Simulation summary

| Formula | Symmetry | Theory | Volume per atom [A^3/atom] |
|---|---|---|---|
| Sc2ZrN3 | I4/mmm | DFT-r2SCAN | 11.6 |